Calculated properties

SevenNet-0 (machine-learned potential) run on cubic IrCoCuAl in F-43m, #216 finished: average volume per atom = 12.7 Å³ per atom
r2SCAN run on Ti4InN3 in P63/mmc, P substituting for N (site 2 of 2), 4.17% P (remark: doubtful: differences from other cells or methods may come from unequal k-meshes, smearings or other settings) finished: unit-cell edge length c = 23.93 Å
HSE06 run on tetragonal MgLa2CoC in P4/mmm, #123 finished: N(E) within ~0.4 eV of EF = 0.510 states/eV per atom
PBEsol run on tetragonal Ca2Ir2GeSi in P4mm, #99, neutral H interstitial defect, supercell of 24 atoms finished: N(E) within ~0.4 eV of EF = 0.435 states/eV per atom
r2SCAN+SOC run on tetragonal Mg12In3Ga in P4/mmm, #123, Au replacing Mg (site 4 of 5), 1/48 substitution finished: N(E) within ~0.4 eV of EF = 0.350 states/eV per atom
PBEsol run on PtPd5 in P-6m2, (11-20) surface, 5.4 Å film finished: N(E) within ~0.2 eV of EF = 2.178 states/eV per atom
TASK run on tetragonal ZrGeO4 in I4_1/a, #88, Fe replacing Ge, 1/8 substitution finished: total spin moment per cell = 3.981 Bohr magnetons, maximum spin magnetic moment on a single atom = 3.496 Bohr magnetons
PET-OMat-S+D3(BJ) (machine-learned potential) run on rhombohedral Mg3Cd5S8 in R3m, #160, neutral Mg-on-Cd antisite (site 2 of 5), supercell size: 48 atoms, reference: pure elements finished: formation energy = -1.64 eV
HSE06 run on trigonal La3GeS2 in P-3m1, #164, Sb replacing Ge, 1/4 substitution finished: substitutional energy = -0.93 eV
PBEsol run on Ca4PS2Cl in I4/mmm finished: average volume per atom = 23.1 Å³ per atom
r2SCAN+D3(BJ)-ATM run on Li3IrO4 in P-1, Na substituting for Li (site 1 of 2), 1 in 18 finished: total spin moment per cell = 0.000 Bohr magnetons, maximum spin magnetic moment on a single atom = 0.913 Bohr magnetons
HSEsol run on tetragonal YbRu2Si2(100) surface in I4/mmm, #139, thickness t = 8.3 Å (remark: doubtful: it includes the strain energy of another functional's geometry) finished: E_surf = 2.34 J m⁻²
r2SCAN run on YNiSiN, (100) slab, roughly 7 angstroms thick, using the ordered phase's crystallographic axes, outermost nickel atoms replaced by cobalt finished: work function φ = 3.71 eV
r2SCAN run on Sc8Si4Te3Se in R-3m finished: E_f = -1.14 eV/atom
r2SCAN+D3(BJ) run on orthorhombic MgPtPdAg in Pmmm, #47, neutral Ag vacancy, supercell size: 32 atoms, reference: pure elements finished: formation energy = 1.57 eV
TASK run on γ-PbGe4O9, In replacing Ge (site 3 of 3), 1/8 substitution finished: total spin moment per cell = 1 Bohr magnetons, maximum spin magnetic moment on a single atom = 0.227 Bohr magnetons
HSE12s run on Zr2ZnAl, (100) slab, t_film ≈ 11 Å, surface ∥ parent {110}_tet, In replacing the outermost Al finished: N(E) within ~0.2 eV of EF = 0.721 states/eV per atom
r2SCAN+D3(BJ) run on NaTaN2 in I-42d, O substituting for N, 1 in 16 (remark: doubtful: the moment doesn't fit the electron count, so bands are partly filled on this k-mesh) finished: total spin moment per cell = 0.532 Bohr magnetons, maximum spin magnetic moment on a single atom = 0.038 Bohr magnetons
r2SCAN+D3(BJ)-ATM run on hexagonal ScZrIn(10-10) surface in P6_3/mmc, #194, thickness t = 4.3 Å finished: work function φ = 3.47 eV
RS-DDH run on triclinic Na4CoO4 in P-1, #2, N replacing O (site 4 of 4), 1/16 substitution (remark: not the ground state) finished: calculated largest spacing between adjacent energy levels near the Fermi level = 3.415 eV, calculated gap between the highest occupied and lowest unoccupied levels = 3.415 eV, total spin moment per cell = 19 Bohr magnetons, maximum spin magnetic moment on a single atom = 3.207 Bohr magnetons
WC run on MgTe in P42/mnm, (100) surface, 11.6 Å film (remark: doubtful: it includes the strain energy of another functional's geometry) finished: E_surf = 0.19 J m⁻²
PBEsol run on tetragonal KCo2Se2 in I4/mmm, #139 finished: total magnetic moment per atom = 0.35 μ_B/atom
HISS run on tetragonal ZnCN2 in I-42d, #122 finished: calculated minimum direct band gap = 5.912 eV
evGW0@r2SCAN run on hexagonal Li3As(0001) surface in P6_3/mmc, #194, thickness t = 15.6 Å finished: calculated band-gap energy = 2.11 eV